- alpha-GaN, substitutional manganese impurity at the gallium site complexed with a substitutional aluminum impurity at the gallium site (MnGa–AlGa), charge -1, spin 5/2, about C1 symmetry, nucleus: N with 3 Ga at 1.90 to 1.91 Å and 1 Mn at 2.08 Å, 2.08 Å from the atom with the most spin: r2SCAN on HSE06 geometries (remark: in a test radical the isotropic part was over 25% off the all-electron value) isotropic ¹⁴N hfcc 2.30 MHz, dipolar hyperfine coupling T of ¹⁴N (A∥ = A_iso + 2T) 0.35 MHz
- w-AlN, substitutional technetium impurity at the aluminum site (TcAl), charge +2, spin 1, about C3v symmetry, nucleus: N with 4 Al at 1.88 to 1.96 Å, 2.92 Å from the atom with the most spin: HSE06 isotropic ¹⁴N hfcc -0.56 MHz, dipolar hyperfine coupling T of ¹⁴N (A∥ = A_iso + 2T) 0.09 MHz, quadrupolar coupling constant C_Q for nitrogen-14 0.57 MHz, η 0.00, atomic spin population (Voronoi partitioning) -0.005 electrons, PAW-sphere p spin population of the atom -0.004 electrons
- BN [F-43m], C on B's site next to a vacancy of B, charge +1, spin 3/2, about Cs symmetry, nucleus: N with 1 C at 1.45 Å and 2 B at 1.56 Å, 2.82 Å from the atom with the most spin: HSE06 isotropic ¹⁴N hfcc 18.5 MHz, dipolar hyperfine coupling T of ¹⁴N (A∥ = A_iso + 2T) 7.31 MHz, quadrupolar coupling constant C_Q for nitrogen-14 2.38 MHz, η 0.27, atomic spin population (Voronoi partitioning) 0.395 electrons, local s-channel spin population (PAW-sphere projection) 0.024 electrons